B1WC predicts that radium strontium telluride (Ra4SrTe5) in #166 has a computed lowest direct bandgap of 2.962 eV.
r²SCAN predicts that potassium tin iodide (K2SnI6) in #14 (remark: doubtful) has a harmonic mean of the directional hole effective masses of 2.364 m_e.
HSE06+D3(BJ) gives Cu2ZrS3 in P21/m a computed lowest direct bandgap of 1.455 eV.
Experimentally, unstrained ZnO (zinc blende, F-43m) has a band gap of 3.27 eV. LMBJ predicts that B3 zinc oxide (+3.38% shear strain between [110] and [001]) has a computed bandgap of 2.66 eV.